DFT results

Q: What does r²SCAN+rVV10 give for PdSc6I10 (P-1)?
A: The theoretical density is 4.95 g/cc, the energy relative to the most stable decomposition products is 7 meV atom⁻¹ and the energy of cohesion is 3.86 eV atom⁻¹.

Task: estimate the r²SCAN+rVV10 result for Be2H2(NH2)Br (C2).
Answer: formation energy from the elements -0.56 eV atom⁻¹

Task: estimate the r2SCAN result for Au5CsP8Si2 (Pm).
Answer: formation energy from the elements -0.26 eV atom⁻¹

Task: estimate the HSEsol result for BrCl2Sc2 (C2/m).
Answer: calculated minimum vertical gap between the valence and conduction bands 1.21 eV and theoretical density 3.15 g/cc

Task: estimate the PBE result for CrGaB (Cmcm).
Answer: formation energy from the elements -0.21 eV atom⁻¹

Q: What does r²SCAN+rVV10 give for Ti4Ta5C8Cl2 (P3m1)?
A: The theoretical density is 9.12 g/cc, the energy relative to the most stable decomposition products is 20 meV atom⁻¹, the energy of cohesion is 7.66 eV atom⁻¹ and the electronic DOS g(E_F) is 0.32 per eV per atom.

Task: estimate the r2SCAN result for HgKP (P-6m2).
Answer: average volume per atom 28.0 Å^3/atom

Q: What does HSE06 give for AgKSe (P4/nmm)?
A: The calculated band gap is 1.37 eV.